| formula | symmetry | functional | result | measured |
|---|---|---|---|---|
| (21-30)-oriented 8H-carborundum surface | P6<sub>3</sub>mc, No. 186 | r2SCAN | surface energy 3.0 J/m^2 | SiC (phase not stated): mean surface energy = 2.8 J/m² (ceramic) |
| YSbTe<sub>4</sub> | Pccm, No. 49 | r2SCAN | spin polarization of the current (negative for minority spin) 0.00 %; lowest intraband plasma frequency over all polarization directions 0.86 eV; max. eigenvalue of the ω<sub>p</sub> tensor 7.31 eV; resistivity–MFP product 18.9 10⁻¹⁶ Ω m²; best-axis resistivity scaling figure of merit ρ<sub>0</sub> × λ 12.4 10⁻¹⁶ Ω m²; product of bulk resistivity and mean free path along the least favourable axis 595.4 10⁻¹⁶ Ω m² | - |
| lead(IV) fluoride | I4/mmm, No. 139 | optB86b-vdW | ΔH<sub>f</sub> -1.9 eV/atom | formation enthalpy = -930.7 kJ/mol (298 K) |
| Sr<sub>4</sub>SbNSe | I4mm, No. 107 | HSE06 | ΔH<sub>f</sub> -1.3 eV/atom | - |
| Ga<sub>2</sub>As<sub>2</sub>HBr | R3m, No. 160 | HSE06+D3 | calculated electronic band gap 1.9 eV | - |
| Mn<sub>6</sub>Al<sub>5</sub>Si<sub>6</sub> | Pmm2, No. 25 | r2SCAN+rVV10 | average volume per atom 12 Å3/atom | - |
| Ti<sub>4</sub>Re<sub>4</sub>H | P4/mmm, No. 123 | r2SCAN | modulus of elasticity in shear 85 GPa; tensile modulus 229 GPa | - |
| TaNb<sub>6</sub>Al | Pmm2, No. 25 | r2SCAN | average volume per atom 18 Å3/atom | - |